Compound & System & Method & Remark & Shortest interfacial C-Zn bond, adsorbate C to substrate Zn [Å] & Shortest interfacial O-Zn bond, adsorbate O to substrate Zn [Å] & Shortest interfacial Al-O bond, adsorbate Al to substrate O [Å] & Largest-magnitude change in Al-O bond length on adsorption (signed) [Å] & Largest-magnitude change in Al-C bond length on adsorption (signed) [Å] & Largest-magnitude change in C-O bond length on adsorption (signed) [Å] \\
\hline
AlMe2(OiPr) adsorbed on hydroxylated wurtzite ZnO(0001), with 5.6 bridging OH per nm² & molecular adsorption, coverage 0.92 nm⁻² & r2SCAN+rVV10 & the slab has an unscreened polarization field; a bond of the surface opens & 2.32 & 2.09 & 1.77 & 0.118 & 0.105 & 0.026 \\